First-principles data

| compound | symmetry | case | theory | result |
|---|---|---|---|---|
| monoclinic RhIr₃O₈ | P2/m | neutral Ir vacancy defect (site 1 of 2), periodic cell with 24 atoms | r²SCAN | DOS near EF (about ±0.4 eV) 0.547 states/eV per atom |
| W3MoGe3Si5 | Cm | Zn substituting for Ge (next to 1 Ge, 4 Si and 5 W), 16.7% Zn | LAK | DOS near EF (about ±0.4 eV) 0.235 states/eV per atom |
| Si5C | Imm2 | - | PBEsol | DOS near EF (about ±0.4 eV) 0.085 states/eV per atom |
| hexagonal ReFeAs | P6̄2m | substitutional Sn impurity at the As site (3-fold site), 1-in-9 replacement | r²SCAN | DOS near EF (about ±0.4 eV) 0.767 states/eV per atom; DOS spin polarization near EF -17.26 %; M_tot per cell 9.854 μ_B; largest single-site spin moment (m_max) 1.749 μ_B |
| NbSnS4 | P-3m1 | Ga substituting for Sn, 1 in 4 | LDA | DOS near EF (about ±0.4 eV) 0.418 states/eV per atom |
| trigonal ordered W₀.₅Mo₀.₅Al₅ | P312 | - | revPBE | DOS near EF (about ±0.4 eV) 0.190 states/eV per atom |
| TiPtSe₃Te | - | substitutional P impurity at the Te site in a sheet, 1-in-6 replacement | PBEsol | DOS near EF (about ±0.4 eV) 0.242 states/eV per atom |
| trigonal MnTe | P3̄m1 | substitutional Fe impurity at the Mn site, (0001)-oriented, in-plane biaxial strain of -3%, 1 of 18 sites doped | PBEsol | DOS near EF (about ±0.4 eV) 0.298 states/eV per atom; DOS spin polarization near EF 28.66 %; M_tot per cell 1.074 μ_B; largest single-site spin moment (m_max) 4.010 μ_B |
| orthorhombic YNiC₂ | Amm2 | substitutional Pd impurity at the Ni site, 1-in-8 replacement | r²SCAN | DOS near EF (about ±0.4 eV) 0.287 states/eV per atom |
| hexagonal TaW₂Mo₂N₅ | P6̄m2 | substitutional vanadium impurity at the W site, 1-in-8 replacement | r²SCAN | DOS near EF (about ±0.4 eV) 0.479 states/eV per atom |
| triclinic Ta₂WMoS₈ | P1 | substitutional P impurity at the S site (site 2 of 8), 1-in-16 replacement | r2SCAN+D3(BJ) | DOS near EF (about ±0.4 eV) 0.408 states/eV per atom |
| rock-salt ZrN | Fm3̄m | neutral Zr vacancy defect, periodic cell with 32 atoms | PBE | DOS near EF (about ±0.4 eV) 0.325 states/eV per atom |
| YRh2 | Fd-3m | - | PBE | DOS near EF (about ±0.4 eV) 0.740 states/eV per atom |
| monoclinic Ge₆SnC | Cm | - | PBE+D3 | DOS near EF (about ±0.4 eV) 0.104 states/eV per atom |
| triclinic TiVO₄ | P1 | - | r²SCAN | DOS near EF (about ±0.4 eV) 0.278 states/eV per atom; DOS spin polarization near EF 99.30 %; largest single-site spin moment (m_max) 0.787 μ_B |
| monoclinic ZrTa₄C₅ | C2/m | - | LDA | DOS near EF (about ±0.4 eV) 0.297 states/eV per atom |